Calculated properties

formula	system	theory	Q_Bader(O), mean [e]
monoclinic (P21/c) ZrO2 with Tb on 6.25% of the cation sites and compensating vacancies on 1.56% of the O sites	stress-free, one quasi-random Zr30Tb2O63 cell	r2SCAN+rVV10	-1.34